[DD-PBE0 on HSE06 geometries] diamond-cubic Ge [Fd-3m, No. 227], interstitial Zn (Zn_{i}), at the measured lattice, charge +1, spin 1/2, about Td symmetry, nucleus: Ge with 4 Ge at 2.44 to 2.45 Å, 8.5 Å from the atom with the most spin, mean of 12 alike (remark: probably depends on the cell's size; the isotropic part lacks core polarization): ⁷³Ge isotropic HF parameter a = -2.09 MHz, ⁷³Ge dipolar hyperfine constant T (A∥ = a_iso + 2T) = -0.09 MHz
[DD-PBE0 on HSE06 geometries] rutile GeO2 [P42/mnm, No. 136], Ir substitutional on Ge (IrGe), charge 0, spin 1/2, about D2h symmetry, nucleus: Ge with 6 O at 1.86 to 1.92 Å, 2.92 Å from the atom with the most spin, mean of 2 alike (remark: the isotropic part lacks core polarization): ⁷³Ge isotropic HF parameter a = 2.33 MHz, ⁷³Ge dipolar hyperfine constant T (A∥ = a_iso + 2T) = -0.07 MHz
[r²SCAN on HSE06 geometries] zinc-blende SiGe [F-43m, No. 216], Ni substitutional on Si (NiSi), an ordered alloy, charge -2, spin 1, about C3v symmetry, nucleus: Ge with 1 Ni at 2.33 Å and 3 Si at 2.37 Å, 2.33 Å from the atom with the most spin (remark: rough, as it's sensitive to the k-mesh; the isotropic part lacks core polarization): ⁷³Ge isotropic HF parameter a = 3.61 MHz, ⁷³Ge dipolar hyperfine constant T (A∥ = a_iso + 2T) = 0.11 MHz